DFT results

Task: estimate the PBEsol result for Sr<sub>2</sub>BiTaO<sub>6</sub> (Amm2, no. 38).
Answer: heat of formation -2.49 eV per atom

Task: estimate the AM05 result for SnGeO<sub>4</sub> (Cmmm, no. 65) ([100] axis strained uniaxially by +1%).
Answer: strain-induced change in total energy 1.048 meV/atom and uniaxial stress (tension positive) 3.026 GPa

Q: What does PBEsol give for fluorite-type NiSi<sub>2</sub> (+3.6% shear deformation between [001] and [110]) (remark: without LO-TO splitting)?
A: The top zone-centre optical mode is 343 cm⁻¹.

Task: estimate the PBE+D4 result for InGa<sub>3</sub>Se<sub>4</sub> (P3m1, no. 156) (fixed InGa<sub>3</sub>S<sub>4</sub> cell).
Answer: calculated electronic band gap 0.86 eV